First-principles data

- Ta2MoSi (Ama2): r²SCAN formation energy -0.38 eV/atom
- NiAs-type SnCu (P6₃/mmc, hexagonal), -1.2% biaxial strain in the (10-10) plane: TM DOS near EF (about ±0.2 eV) 0.319 states/eV per atom, mean carrier speed at the Fermi energy 11.49 10⁵ m/s, energy difference ΔE with respect to the unstrained lattice 1.836 meV atom⁻¹, average in-plane stress (tensile positive) -1.416 GPa
- ZrPtGe₂ (P4/nmm, tetragonal): HSE06 theoretical energy gap 0.00 eV
- Fe₂CoSi (I4̄m2, tetragonal): HSE12 (remark: doubtful: this method may have relaxed the cell to another structure than the given one) mean atomic volume 11.5 Å3/atom
- SrTa₂Pt₂ (I4/mmm, tetragonal): HSE12s theoretical energy gap 0.00 eV
- β-HfMo₂O₈ (C2/c, monoclinic), -1% biaxial strain in the (001) plane: r²SCAN lowest zone-center optical phonon frequency (negative if imaginary) 66.48 1/cm
- Zr₃N₂ (R3̄c, rhombohedral): r2SCAN+D3(BJ) DOS near EF (about ±0.2 eV) 0.415 states/eV per atom
- HP3-SiS₂, -0.8% biaxial strain in the (001) plane: evGW0@r2SCAN theoretical energy gap 4.74 eV